We ran DFT (r2SCAN) on the (001) surface of CsNa3Li12Ge4O16 (I4/m) and found that its surface energy γ is 0.64 J/m^2.

We ran DFT (r2SCAN) on TiMn6Al5 (Immm, #71) and found that its total magnetic moment per atom is 1.53 μ_B/atom.

When epsilon-Mg23Al30 is calculated with DFT (r2SCAN), the formation energy from the elements is -0.01 eV atom⁻¹.

We ran r²SCAN+rVV10 on HfNI (R-3m) and found that its mean atomic volume is 20.6 Å³/atom.

When a Ca3Cu2Pb2As4(0001) slab (P-3m1, #164) is calculated with RPBE, the O adsorption energy (RPBE) is 1.768 eV, the ΔE_OOH* (RPBE) is 3.86 eV and the O adsorption energy minus OOH adsorption energy (RPBE) is -2.09 eV.

When Zr3N (R-3c, #167) (compare: mixture) is calculated with LDA against the same mixture relaxed again, the formation energy with respect to competing phases (LDA) is 9 meV atom⁻¹.

As measured, HfN (Fm-3m) has a density of 13.6 g/cm³ (NaCl type) and a cohesive energy of 371 kcal/mol, or 8.04 eV per atom. We ran DFT (r2SCAN) on rock-salt hafnium nitride (Fm-3m, #225) and found that its theoretical density is 13.82 g/cm^3, its formation energy ΔEcp relative to the most competing phases is 37 meV atom⁻¹, its cohesive energy is 7.52 eV atom⁻¹ and its total DOS at the Fermi energy is 0.30 per eV per atom.

We ran DFT (r2SCAN) on the (010) surface of CaLaGe3 (Cmcm) and found that its work function Φ is 2.33 eV.

We ran DFT (r2SCAN) on Ba2Nb2O7 (Cmcm, #63) and found that its depth of the hole polaron level is 2.35 eV and its energy gain upon hole self-trapping is 0.69 eV.

We ran DFT (r2SCAN) on the (001) face of Ag2SiO3 (silver metasilicate) (P2_12_12_1, #19) and found that its surface energy γ is 0.73 J/m^2.

We ran DFT (r2SCAN) on Ca3In2O6 (Pmc2_1, #26) and found that its ionisation energy of a hydrogen-like donor is 30.2 meV, its aB* of a hydrogen-like donor is 15.7 Å and its ε_static (point-charge screening) is 15.1.

We ran r²SCAN+U, scaled to measurement on olivine-type CaYGaO4 (Pnma) and found that its r2SCAN+U-derived photon energy of Mn(II) emission is 1.78 eV.